## CaCrO4 [I41/amd]
DFT (PBE) results
energy of formation: -2.41 eV per atom
experiment: formation enthalpy = -2.382 eV/atom (298.15 K)

## In₂O₃ [Pbcn, No. 60], (1 0 0) surface plane, 12.0 Å film
DFT (PBE) results
ionization potential: 5.92 eV
experiment: In2O3 (Ia-3): ionisation energy = 8.15 eV

## WMoN₂ [P3m1, No. 156], neutral vacant N site (Va_{N}) (next to 3 Mo and 1 W), 36-atom cell, from the pure elements
rev-vdW-DF2 results
remark: doubtful: it includes the strain energy of another functional's geometry
defect formation energy: 1.64 eV

## CoRuCu2Al8 [I4/mmm]
DFT (PBE) results
density of states within about 0.4 eV of the Fermi level: 0.424 states/eV per atom

## perovskite CsCdF₃
DFT (PBEsol) results
volume: 17.9 Å³ per atom

## clinopyroxene MgGeO₃
PW91 results
remark: doubtful: it includes the strain energy of another functional's geometry
energy of formation: -2.09 eV per atom
experiment: MgGeO3 (phase not stated): formation enthalpy = -1208.3 kJ/mol (298 K)

## AgP₂ [P2₁/c, No. 14], (1 0 0) surface plane, 11.3 Å film
PBE+D3 results
theoretical band gap: 1.04 eV

## Al₂SeS [P6̄m2, No. 187], Fe at the Al position (Fe_{Al}) (next to 1 Al and 3 S), 1 in 16
PET-OMat-S+D3(BJ) (machine-learned potential) results
substitution energy: 1.98 eV

## Ta₃Nb₂C₅ [Immm, No. 71]
PET-MAD-S 1.6 (machine-learned potential) results
energy of formation: -0.72 eV per atom

## Y₂Al₅In [I4/mmm, No. 139]
PET-MAD-S 1.6 (machine-learned potential) results
energy of formation: -0.43 eV per atom

## Be₂LaScO₅ [Cc, No. 9]
DFT (PBEsol) results
mean electron mass: 1.28 electron masses

## In₄SbAs₃ [Cm, No. 8]
r2SCAN meta-GGA results
energy of formation: -0.34 eV per atom

## Cu2InAlO4 [Pnnm]
revPBE results
remark: doubtful
hole mass (harmonic mean over directions): 3.108 m_e

## SnSSe [P3m1, No. 156], 2D form, 4 layers
PBE0@PBE results
theoretical smallest direct gap: 2.363 eV

## Ni₈CO [P4/mmm, No. 123]
r2SCAN meta-GGA results
largest spin moment on one atom: 0.811 μB

## Zr₄AlPb [P6̄m2, No. 187], (112̄0) surface plane, 10.0 Å film
DFT (PBE) results
remark: doubtful: it includes the strain energy of another functional's geometry
surface energy: 1.38 J/m²

## Ti₃HfCN₃ [R3m, No. 160], under +4.5% of biaxial strain in the (0001) plane
r2SCAN meta-GGA results
density of states within about 0.4 eV of the Fermi level: 0.373 states/eV per atom

## MgSn₂O₃ [P2₁/m, No. 11], (0 1 0) surface plane, 4.0 Å film
DFT (PBE) results
ionization potential: 4.83 eV

## Au₂Ag [P3̄m1, No. 164], (0001) surface plane, 21.1 Å film
DFT (PBEsol) results
density of states within about 0.2 eV of the Fermi level: 0.285 states/eV per atom

## Zn2SeTe [P-4m2]
DFT-LDA results
elastic constant C44: 37.67 GPa
Poisson's ratio (Hill average): 0.304
longitudinal speed of sound in a polycrystal: 4.157 km/s
transverse speed of sound in a polycrystal: 2.206 km/s
elastic Debye temperature: 253.8 K

## Hf₃Ta₂WN₆ [P6̄, No. 174]
DFT (PBE) results
volume: 11.9 Å³ per atom

## LaY₃Zr₄O₁₄ [R3̄m, No. 166]
SevenNet-0+D3(BJ) (machine-learned potential) results
shear modulus (Hill average): 79.06 GPa
Young's modulus (Hill average): 204.4 GPa
highest zone-centre vibration of the computed cell: 753.5 cm⁻¹
energy of mixing from La2Zr2O7 and Y2Zr2O7 in the Fd-3m structure: 3.595 meV/atom
Poisson's ratio (Hill average): 0.292
longitudinal speed of sound in a polycrystal: 6.987 km/s

## YGaPb [P6̄2m, No. 189]
SevenNet-0 (machine-learned potential) results
elastic constant C44: 6.97 GPa

## AlNbO₄ [Pnc2, No. 30]
MACE-MPA-0+D3(BJ) (machine-learned potential) results
energy of formation: -2.92 eV per atom